{"formula": "HfZrCrN3", "sg": "P3m1, No. 156", "case": "point defect Cr_Zr^0, simulation box of 24 atoms", "xc": "rSCAN", "near-Fermi-level density of states (DOS, window half-width ≈ 0.4 eV) [states/eV per atom]": 0.335, "spin polarisation of the electronic states near the Fermi level [%]": 13.36, "net spin magnetic moment per cell [Bohr magnetons]": 13.09, "maximum local spin moment [Bohr magnetons]": 3.112}
{"formula": "In2CTe", "sg": "R3m, No. 160", "case": "point defect Zn_In (3-fold site), x_Zn = 25%", "xc": "PBE", "near-Fermi-level density of states (DOS, window half-width ≈ 0.4 eV) [states/eV per atom]": 0.260}
{"formula": "Zr2Ta5C7", "sg": "C2/m, No. 12", "case": "point defect B_C (site 3 of 4), 1-in-21 replacement", "xc": "r2SCAN", "near-Fermi-level density of states (DOS, window half-width ≈ 0.4 eV) [states/eV per atom]": 0.270}
{"formula": "HfTi3N4", "sg": "Cmmm, No. 65", "case": "point defect Zr_Ti (site 2 of 2), +1% biaxial strain in the (001) plane (cubic {110}), 16.7% Zr substitution", "xc": "r2SCAN", "near-Fermi-level density of states (DOS, window half-width ≈ 0.4 eV) [states/eV per atom]": 0.401}
{"formula": "CrVO3", "sg": "R3c, No. 161", "case": "point defect Va_V^0, simulation box of 40 atoms", "xc": "PBEsol", "near-Fermi-level density of states (DOS, window half-width ≈ 0.4 eV) [states/eV per atom]": 0.447, "spin polarisation of the electronic states near the Fermi level [%]": -68.18, "net spin magnetic moment per cell [Bohr magnetons]": 13, "maximum local spin moment [Bohr magnetons]": 2.103}
{"formula": "Si7C", "sg": "Amm2, No. 38", "case": "point defect O_i^0, simulation box of 32 atoms", "xc": "r2SCAN", "near-Fermi-level density of states (DOS, window half-width ≈ 0.4 eV) [states/eV per atom]": 0.068}
{"formula": "Hf2TiNbN4", "sg": "Pmmm", "case": "neutral Ti-on-Nb antisite, 32-atom cell", "xc": "PBEsol", "near-Fermi-level density of states (DOS, window half-width ≈ 0.4 eV) [states/eV per atom]": 0.394}
{"formula": "HfZrSe2Te2", "sg": "P2/m, No. 10", "case": "point defect I_Te, 1-in-8 replacement", "xc": "r2SCAN+rVV10", "near-Fermi-level density of states (DOS, window half-width ≈ 0.4 eV) [states/eV per atom]": 0.279}
{"formula": "PdPt3Al3Ge", "sg": "P1, No. 1", "xc": "r2SCAN", "near-Fermi-level density of states (DOS, window half-width ≈ 0.4 eV) [states/eV per atom]": 0.222}
{"formula": "HfZrW4", "sg": "F-43m, No. 216", "case": "point defect Ti_Hf, 1-in-4 replacement", "xc": "PBEsol", "near-Fermi-level density of states (DOS, window half-width ≈ 0.4 eV) [states/eV per atom]": 0.493}
{"formula": "Hf4CN3", "sg": "I4/mmm, No. 139", "xc": "rVV10", "near-Fermi-level density of states (DOS, window half-width ≈ 0.4 eV) [states/eV per atom]": 0.250}
{"formula": "CSi2", "sg": "C2/m, No. 12", "xc": "GFN1-xTB (tight binding)", "near-Fermi-level density of states (DOS, window half-width ≈ 0.4 eV) [states/eV per atom]": 0.104}
{"formula": "Hf2Zr4CN5", "sg": "P3m1, No. 156", "case": "point defect v_Zr^0 (site 4 of 4), simulation box of 36 atoms", "xc": "PBE", "near-Fermi-level density of states (DOS, window half-width ≈ 0.4 eV) [states/eV per atom]": 0.262}
{"formula": "Ti2SeS", "sg": "Imm2, No. 44", "case": "point defect v_S^0, simulation box of 32 atoms", "xc": "GFN1-xTB (tight binding)", "near-Fermi-level density of states (DOS, window half-width ≈ 0.4 eV) [states/eV per atom]": 2.829}
{"formula": "TaWO4", "sg": "I41md, No. 109", "xc": "r2SCAN", "near-Fermi-level density of states (DOS, window half-width ≈ 0.4 eV) [states/eV per atom]": 0.300}
{"formula": "titanium", "sg": "Cmcm, No. 63", "xc": "PBE+SOC", "near-Fermi-level density of states (DOS, window half-width ≈ 0.4 eV) [states/eV per atom]": 1.188}